Computed values

VTl3SeS3 (space group No. 160) | r2SCAN+SOC | formation energy referenced to the I-43m phases of Tl3VS4 and Tl3VSe4 -1.197 meV/atom
AuLi (space group No. 129), 2 + 2 superlattice | DFT-r2SCAN | near-Fermi-level density of states (DOS, window half-width ≈ 0.4 eV) 0.172 states/eV per atom
AlBAs2 (space group Pmn21) | PBE0 | computed band-gap energy 1.81 eV
SrTeSO6 (space group No. 146) | DFT-PBEsol | conduction-band effective mass 1.13 mₑ
Ga3ScZn2O8 (space group No. 166) | DSH | computed band-gap energy 5.71 eV
Ti8CN (space group No. 225) | DFT-HSE06 | near-Fermi-level density of states (DOS, window half-width ≈ 0.2 eV) 0.961 states/eV per atom
Ni3Fe6Si2Ge (space group No. 44) | PET-OMat-S (machine-learned potential) | speed of sound (shear waves, polycrystal) 2.496 km/s | ΘD (elastic) 372.3 K
CuPt2Rh (space group No. 47), on the lattice of CoPt2Cu | DFT-HSE06 | min. optical phonon freq. at Γ (imag. as negative) 104.3 1/cm
Sn2AgYS4 (space group No. 10) | DFT-r2SCAN (remark: doubtful) | harmonic mean of the directional hole effective masses 0.291 mₑ
ScBa2O3 (space group No. 71), +1.5% uniaxial strain along [001] | DFT-HSE06 | near-Fermi-level density of states (DOS, window half-width ≈ 0.2 eV) 0.104 states/eV per atom | strain energy 1.517 meV/atom | tension-positive uniaxial stress 1.727 GPa
Zr2LuN3 (space group No. 139) | AM05 | average volume per atom 12.1 Å^3/atom
BiY2O2 (space group No. 139), +1.5% uniaxial strain along [100] | DFT-HSE06 (remark: without LO-TO splitting) | highest phonon wavenumber at q = 0 (without LO–TO splitting) 537 1/cm
ZnIn2GeN4 (space group No. 6), on the lattice of In2ZnSnN4 | HISS | computed direct gap Eg,dir 1.633 eV
AlGa4N4Sb (space group No. 44) | DFT-PBEsol | near-Fermi-level density of states (DOS, window half-width ≈ 0.4 eV) 0.133 states/eV per atom | ω_max(Γ) of the simulation cell 644.9 1/cm
RuNaF6 (space group No. 148) | AM05 | net spin moment 0.38 Bohr magnetons per atom
Zn2Pb2S3Te (space group No. 156) | WC (remark: doubtful: the gap is so narrow that the bands may be inverted) | harmonic mean of the directional hole effective masses 0.377 mₑ